Computed values

Q: What does r2SCAN give for the Rb-Ba-Pt compound RbBa2Pt8 (space group R3m, #160)?
A: The formation energy is -0.5 eV/atom.

Task: estimate the r2SCAN+U result for the calcium lead vanadium oxide CaPbV2O8 (space group C2, #5).
Answer: density 4.97 g/cm³

Task: estimate the r2SCAN result for the praseodymium iridium mercury boride PrIr4Hg2B2 (space group P-31m, #162).
Answer: volume 17 Å³/atom

Q: What does r2SCAN+rVV10 give for the yttrium gallium selenide YGaSe2 (space group R-3m, #166)?
A: The calculated band gap is 0.6 eV.

Task: estimate the r2SCAN result for the (001) facet of yttrium hafnium nitride Y4Hf5N10 (space group Cm, #8).
Answer: surface energy 1.4 J/m2

Task: estimate the HSE06 result for the magnesium tungsten oxide MgWO4 (space group C2/m, #12).
Answer: calculated band gap 5.9 eV
When MgWO4 (wolframite, P2/c) is measured, the band gap is 4.06 eV (direct, optical absorption).

Q: What does r2SCAN give for AlGe2Hf3LaO18Sr5 (space group Cm, #8)?
A: The volume is 12 Å³/atom.

Q: What does r2SCAN give for TiSbTe (space group P4/nmm)?
A: The volume is 24 Å³/atom.

Q: What does r2SCAN+rVV10 give for pyrochlore Hg2O7Ta2?
A: The net magnetic moment is 0.0 μB/atom.

Task: estimate the r2SCAN result for MgZn4Se5 (space group Pmn21).
Answer: formation energy -1.0 eV/atom

Q: What does r2SCAN give for the (10-1) CoNi4Sc2Sn5Zr3 surface (space group C2, #5)?
A: The surface energy is 1.7 J/m2.

Q: What does RPBE give for the (001) facet of W-Ni-Cu compound WNi5Cu3 (space group Pmmn, #59)?
A: The adsorption energy of H by RPBE is -0.12 eV, the adsorption energy of OH by RPBE is -0.05 eV and the adsorption energy of H less that of OH by RPBE is -0.07 eV.

Q: What does r2SCAN give for KTl3MnV2TeO12 (space group P1)?
A: The net magnetic moment is 0.0 μB/atom.

Q: What does r2SCAN give for the magnesium platinum boride Mg3Pt5B (space group P63/mcm, #193)?
A: The formation energy is -0.5 eV/atom.

Task: estimate the HSE06 result for In3Al3SiS8 (space group P222).
Answer: calculated band gap 1.0 eV

Q: What does r2SCAN give for the (121) facet of beryllium gallium vanadium oxide BeGaVO4 (space group Pnma, #62)?
A: The adsorption energy of whole NH3 in r2SCAN is -1.30 eV.

Q: What does r2SCAN give for the (001) facet of rhodium palladium zinc telluride Rh7PdZn6Te (space group P4mm, #99) (remark: on the Pd side of (001), with the saddle 0.25 eV below the gas)?
A: The barrier to splitting gaseous H2 in r2SCAN is 0 eV.

Task: estimate the r2SCAN, against HSE06's band edges result for a hydrogen interstitial (H_i) in ordered BeSiSb0.5As1.5 (space group Pc, #7).
Answer: defect's donor level, below the conduction-band bottom 0.85 eV, defect's deepest level, from the nearer band edge 0.37 eV, defect's acceptor level, above the valence-band top 0.37 eV and formation energy of interstitial H⁺ at the valence-band top 1.53 eV

Q: What does r2SCAN+rVV10 give for the (100) facet of calcium lanthanum rhodium oxide Ca2LaRh2O7 (space group Cmc21, #36)?
A: The surface energy is 1.1 J/m2.

Task: estimate the r2SCAN result for orthorhombic beta-AlLiO2.
Answer: bulk modulus 100 GPa

Task: estimate the r2SCAN result for the Gd-Rh compound Gd5Rh11 (space group P3m1, #156).
Answer: volume 18 Å³/atom

Task: estimate the r2SCAN result for ordered Ga1.5Al0.5O3 (space group P-1, #2).
Answer: formation energy -2.4 eV/atom

Q: What does r2SCAN+rVV10 give for L12 AgCu3 (space group Pm-3m, #221)?
A: The volume is 13 Å³/atom.

Q: What does r2SCAN give for a neutral O vacancy in NaSr7Ge8O24 (space group Pm-3m) (O-rich)?
A: The formation energy is 0.3 eV.